Simulation summary

Zr4HfC2N3 (Cm, monoclinic), neutral missing Zr atom (site 1 of 4), 30-atom supercell
functional: AM05
density of states N(E) averaged over approximately EF ± 0.4 eV: 0.220 states/eV per atom

AlScN2, film, in (11-20) orientation,, ≈9-Å-thick layer, film plane {110} in the underlying cubic frame, outermost Al exchanged for B
functional: DFT (r2SCAN)
calculated band gap: 1.11 eV